{"compound": "magnesium metasilicate ilmenite", "method": "r²SCAN", "calculated band-gap energy [eV]": 7.10, "observed": "MgSiO3 (enstatite, Pbca): band gap = 8.8 eV (300 K, normal-incidence specular reflectance)"}
{"compound": "GaInO₃ II", "method": "r²SCAN+rVV10", "calculated band-gap energy [eV]": 2.23, "observed": "GaInO3 (β-Ga2O3 type, C2/m): band gap = 3.3 eV (approximate)"}
{"compound": "MoIrO₆", "space_group": "P2₁/c, #14", "method": "r²SCAN", "calculated band-gap energy [eV]": 0.00}
{"compound": "TbAgAl3", "space_group": "I-4m2", "method": "r²SCAN+rVV10", "remark": "4f levels left out", "calculated band-gap energy [eV]": 0.00}
{"compound": "Zr₂Ca₃O₇", "space_group": "Cmc2₁, #36", "method": "HSE", "calculated band-gap energy [eV]": 5.64}
{"compound": "AgZnGaTe3", "space_group": "Cm", "method": "r²SCAN", "calculated band-gap energy [eV]": 0.46}
{"compound": "KSi₃As₃", "space_group": "Pbam, #55", "method": "HSE", "calculated band-gap energy [eV]": 2.02}
{"compound": "Cu2HgGeTe2S2", "space_group": "C2", "method": "r²SCAN+rVV10", "calculated band-gap energy [eV]": 0.09}
{"compound": "InAuZnSe₃", "space_group": "Cm, #8", "method": "r²SCAN+rVV10", "calculated band-gap energy [eV]": 0.00}
{"compound": "Cu₁₂SbO₁₆P₃", "space_group": "P3m1, #156", "method": "r²SCANh", "calculated band-gap energy [eV]": 0.58}
{"compound": "AuLi₃S₂", "space_group": "Ibam, #72", "method": "HSE", "calculated band-gap energy [eV]": 2.74}
{"compound": "HgPd₁₂Th₃", "space_group": "P4/mmm, #123", "method": "r²SCAN", "calculated band-gap energy [eV]": 0.00}